Computed values

compound & case & method & mean Be bond length inside a domain [Å] & Be mean bond length (domain wall) [Å] & average bond distance around Be in the transition state of domain-wall migration [Å] \\
\hline
180° polarization domain wall on (21-30) in wurtzite-structure BeO & an IDB* with a kink every 2½ cells, whose step moves those kinks & r2SCAN+rVV10 & 1.643 & 1.635 & 1.633 \\